DFT results

DyAl2 (Fd-3m) / PBE / lattice constant a 7.851 Å [expt.: a = 7.83 Å]
tetragonal moly disilicide (001) surface, 15.7 Å film / LDA (VWN) (remark: doubtful) / density of states within about 0.2 eV of the Fermi level 0.284 states/eV per atom
Ir2O8RuTi (Pmmm, #47), neutral ruthenium-on-iridium antisite defect (site 2 of 2), 24-atom cell, from the pure elements / r2SCAN (remark: doubtful: it includes the strain energy of another functional's geometry) / defect formation energy -0.99 eV
NaAsF6 (Fm-3m), (001) surface, 8.1 Å film / HSE06 / ionization potential 11.71 eV
211 MAX phase AlCNb2, gallium atom occupying an aluminum lattice site, 25% Ga / PBE / density of states within about 0.4 eV of the Fermi level 0.391 states/eV per atom
CdSeTeZn (11-20) surface (R3m, #160), 4.3 Å film / PET-OMat-S (machine-learned potential) / surface energy 0.19 J/m²
α-disodium disulfide (10-10) surface (P-62m, #189), 17.7 Å film / PBE / mean distance to the nearest neighbour 2.492 Å / distance between the film's outermost nuclei 15.51 Å / shortest distance between two atoms 2.144 Å
ordered Hf0.8Ti0.2S2 (C2/m, #12) / PET-OMAD-S+D3(BJ) (machine-learned potential) / bulk modulus 50 GPa